At the r2SCAN+rVV10 level, Ho₄GaSe₃ (I4/mmm, no. 139) shows a photon-energy span of the hyperbolic band of 0.00 eV, a CIE 1976 a,b chroma of 7, a lightness index L* of 68, an a* (+ red, − green) of 3, a colour coordinate b* of 6 and a lowest principal plasma energy of 3.01 eV.